Simulation summary

an O vacancy with added N near the interface of amorphous HfO2 on amorphous SiO2 (model 2) (1.0 Å into the amorphous HfO2 from interface 1) was studied in HSE06 (remark: one site in one model), where its net spin moment (charge state 0) equals 1 μB, its length of the N atom's shortest bond, to Hf (charge state 0) equals 2.130 Å, its intrinsic atomic orbital (IAO) charge of the N atom (charge state 0) equals -0.66 e and its largest Hirshfeld spin of one atom, on N (charge state 0) equals 0.73 μB.

a Ge vacancy near the interface between SiO$_{2}$ and relaxed Si$_{0.25}$Ge$_{0.75}$(001) (9.0 Å into Si$_{0.25}$Ge$_{0.75}$ from interface no. 2, site having 3 Ge and 1 Si atoms as bonding partners) was studied in HSE06 (remark: one site in one model), where its net spin moment (charge state +1) equals 1 μB, its shortest distance across the vacancy, Ge-Ge (charge state +1) equals 3.67 Å and its largest Hirshfeld spin of one atom, on Ge (charge state +1) equals 0.30 μB.

a C vacancy near the interface of nitrided SiO$_{2}$ on the polar faces of 4H-SiC (0.8 Å into the 4H-SiC from interface 2, the C face, (000-1), of 4H-SiC against nitrided SiO2, at a site bonded to 1 O + 3 Si) was studied in HSE06 (remark: one site in one model), where its net spin moment (charge state -1) equals 1 μB, its shortest distance across the vacancy, O-Si (charge state -1) equals 1.66 Å and its largest Hirshfeld spin of one atom, on Si (charge state -1) equals 0.24 μB.

Within HSE06+D3(BJ), a vacant oxygen site near the boundary between (001)-oriented SnO and its amorphous Al$_{2}$O$_{3}$ overlayer (7.6-Å depth into SnO relative to interface 2, bonded to 4 Sn atoms) (remark: one site in one model) is found to have a net spin moment (charge state 0) of 0.00 μB and a shortest distance across the vacancy, Sn-Sn (charge state 0) of 3.33 Å.